Crystal	Space group	Case	Method	Remark	Result	measured
In (indium)	-	(110) thin film, ~15 Å thick, outermost In replaced by Sb	PBEsol	-	density of states within about 0.2 eV of the Fermi level 0.576 states/eV per atom	-
HfTaS2Te2	P2/m	-	PBE	doubtful: it includes the strain energy of another functional's geometry	formation energy -0.9 eV per atom	-
SrPbZrTiO6	I-4	-	PBE	doubtful	mean electron effective mass 0.84 electron masses	-
Sn2S3Se	C2/m	sheet, 2 layers	r2SCAN+D3(BJ)	-	electron affinity 5.2 eV	-
RbKLa2Te4	C2/m	(010) surface, 4.7 Å film	vdW-DF-cx	doubtful: it includes the strain energy of another functional's geometry	surface energy 0.5 J/m²	-
InGaTe2	P-6m2	-	PBE+D3(BJ)	-	volume 32 Å³ per atom	-
Rb2HfI5Cl	I4mm	-	PBE	-	density 4.251 g/cm³; mean distance to the nearest neighbour 3.039 Å; lattice constant a 8.392 Å; lattice constant c 11.31 Å; mean distance from Cl to its nearest neighbour 2.407 Å; mean distance from I to its nearest neighbour 2.869 Å	-
Ga3PAsSb	Imm2	Pb_Ga (next to 2 P and 2 Sb), doped with 6.67% lead	LDA	doubtful	net spin moment of the cell 0.061 μB; largest spin moment on one atom 0.006 μB	-
GeTe	Ibam	-	LDA	doubtful: it includes the strain energy of another functional's geometry	formation energy 0.1 eV per atom	GeTe (R3m): formation enthalpy -33.5 kJ/mol, or -0.174 eV/atom
Al2PAs	R3m	(11-20) surface, 7.9 Å film	revPBE+D3(BJ)	-	ionization potential 5.5 eV	-
CdZnTe2	P1	Al_Zn (site 2 of 2), 1/8 substitution	r2SCAN+rVV10	doubtful: it includes the strain energy of another functional's geometry	substitution energy 1.3 eV	-
Sn3ZnO4	Cmmm	-	r²SCAN	-	volume 14 Å³ per atom	-